compound & method & remark & binding energy of the free neutral atom to the sheet (positive if bound) [eV] \\
\hline
interstitial Zr inside the layer in free-standing monolayer ZrNCl (β) & r2SCAN+rVV10 & the same atoms are lower as another defect; not checked against measurements & 2.21 \\